As1 Ca1 N1 Ni1 (P4/nmm, #129); r2SCAN; average DOS within approximately ±0.2 eV of the Fermi level: 0.419 states/eV per atom
Bi1 Lu2 O6 Y1 (R3, #146); r2SCAN (remark: doubtful: two programs disagree under PBEsol); density: 8.544 g cm⁻³; cell parameter along the c axis: 14.93 Å
O6 Pb1 Ta2 (P4/mmm, #123); SOGGA; modulus of rigidity (Hill average): 93.29 GPa; Young's modulus E in the Hill approximation: 244.9 GPa; single-crystal elastic constant C11: 443.3 GPa; single-crystal elastic constant C12: 77.70 GPa; single-crystal elastic constant C13: 126.6 GPa
Ni1 Ru1 Sc1 Zn1 (Pmmm, #47); PET-OMat-S (machine-learned potential); modulus of rigidity (Hill average): 57.78 GPa; Young's modulus E in the Hill approximation: 152.2 GPa; polycrystalline Poisson's ratio ν (Hill average): 0.317; longitudinal wave velocity of the polycrystalline aggregate: 5.258 km/s; transverse acoustic velocity vT in polycrystalline form: 2.722 km/s; Debye temperature (elastic): 373.1 K
Al1 S1 Sb1 Zn1 (R3m, #160); mBEEF; average volume per atom: 25 Å^3/atom
Pb4 Sn1 Te5 (R-3m, #166), -3% (0001) biaxial strain, out-of-plane dimension fixed; HSEsol; computed direct band gap: 0.715 eV; vs experiment: Pb0.8Sn0.2Te (alloy, Fm-3m): band gap = 0.21 eV (300 K, p-type, electrolyte contact, near-surface region, capacitance-voltage extrapolation)
akimotoite (MgSiO3) (R-3), +3% uniaxial strain along [0001]; PBEsol; E_strain: 7.550 meV atom⁻¹; uniaxial stress (tension positive): 9.419 GPa
Cd3 Mg2 S3 Te2 (R3m, #160); LDA (remark: doubtful: it includes the strain energy of another functional's geometry); formation energy: -0.7 eV per atom
LaNaOTe (P4/nmm); PBEsol; formation energy: -2.2 eV per atom
Al3 As3 Ga1 Sb1 (Cm, #8), -1.5% (100) biaxial strain, out-of-plane dimension fixed; DD-RSH-CAM; computed energy band gap: 1.5 eV
C6N4 (P21/c), at 2 GPa; HSE06+D3(BJ); computed direct band gap: 2.956 eV
Ge1 Li2 Se3 (Imm2, #44), under biaxial strain of -1% in the (001) plane; DD-RSH-CAM; computed energy band gap: 2.2 eV
Ti2TaMo3 (Cmmm), +2% uniaxial strain along [100]; r2SCAN; average DOS within approximately ±0.2 eV of the Fermi level: 1.402 states/eV per atom; E_strain: 1.080 meV atom⁻¹; uniaxial stress (tension positive): 1.393 GPa
Fe2 Mn1 Pt1 (I4/mmm, #139); r2SCAN (remark: not the ground state); frequency of the lowest Γ-point optical mode (negative values denote imaginary frequencies): 130.9 cm^-1
ordered Zn0.5Cd0.5O (P4/mmm, #123); LDA; average volume per atom: 11 Å^3/atom
In2AlPSb2 (Cm), at 4 GPa; HSE06 (remark: without LO-TO splitting); top zone-centre optical mode: 445 cm^-1
Ba2 Bi2 Mg2 O1 (P6_3/mmc, #194); r2SCAN; density: 6.028 g cm⁻³; mean distance to the closest neighbouring atom: 2.593 Å; a-axis lattice constant: 4.858 Å; cell parameter along the c axis: 20.41 Å; mean bond length between the Bi site and its 3 nearest neighbours: 2.940 Å
Mg2 P1 Sb3 Si2 (C2, #5); PBEsol0+SOC; computed energy band gap: 1.8 eV
Al4N3P (Cm); LDA; conduction-band effective mass: 0.29 m0
Cs1 N4 Rb1 V2 (F-43m, #216), +2% uniaxial deformation along [110], cell otherwise fixed; r2SCAN (remark: without LO-TO splitting); top zone-centre optical mode: 1030 cm^-1
MgTi5 (P-6m2), at 10 GPa; optB88-vdW; average DOS within approximately ±0.2 eV of the Fermi level: 0.989 states/eV per atom
ordered AlP0.8As0.2 (I-4m2, #119), -1.2% axial strain in the [100] direction; SCAN; computed direct band gap: 1.899 eV
Ag1 Ba1 Na1 S3 Sn1 Te1 (P1, #1); r2SCAN; formation energy: -1.1 eV per atom
Hf1 In2 Tl1 (I-4m2, #119); r2SCAN+SOC; computed energy band gap: 0.0 eV